formula, functional, remark, result
single Ni adatom on free-standing monolayer h-BN with one B monovacancy under 4% biaxial tensile strain, r2SCAN+rVV10, not checked against measurements; assumes that the spin changes freely; leaving the opening costs more, activation energy for penetration of the sheet from the site where it lands 0.29 eV
one Mn atom on defect-free freestanding single-layer 1H-MoSe2, r2SCAN+rVV10, not checked against measurements; assumes that the spin changes freely, activation energy for penetration of the sheet from the site where it lands 0.94 eV
lone Hf atom on a substrate-free pristine 1T-ZrS2 single layer, HSE06+rVV10 on r2SCAN+rVV10 geometries, not checked against measurements, activation energy for penetration of the sheet from the site where it lands 2.22 eV
single Pd adatom on suspended graphene containing a divacancy with its 4 edge atoms alternately replaced by N and O, RPBE on r2SCAN+rVV10 geometries, not checked against measurements; may not be converged; a trap on the path costs more to leave; leaving the opening costs more, activation energy for penetration of the sheet from the site where it lands 0.37 eV
one Cd atom on defect-free freestanding single-layer 1H-MoSe2, rev-vdW-DF2 on r2SCAN+rVV10 geometries, not checked against measurements, activation energy for penetration of the sheet from the site where it lands 5.49 eV
single Y atom on freestanding 1T-PtS2 monolayer with one S vacancy in the top S layer, HSE06+rVV10 on r2SCAN+rVV10 geometries, "not checked against measurements; a trap on the path costs more to leave; from below, a trap on the path costs more to leave", "crossing barrier from the upper face to the lower face, with the landed adatom as initial state 1.87 eV; Ea for penetration of the sheet from below, from the landing site 1.41 eV"
single Pt atom on freestanding 1T-HfS2 monolayer with one S vacancy in the top S layer, rev-vdW-DF2 on r2SCAN+rVV10 geometries, not checked against measurements, "crossing barrier from the upper face to the lower face, with the landed adatom as initial state 2.89 eV; Ea for penetration of the sheet from below, from the landing site 0.80 eV"
"one Ni atom on free-standing pristine monolayer 1H-MoS2, at 4% biaxial tension", r2SCAN+rVV10, not checked against measurements, activation energy for penetration of the sheet from the site where it lands 2.02 eV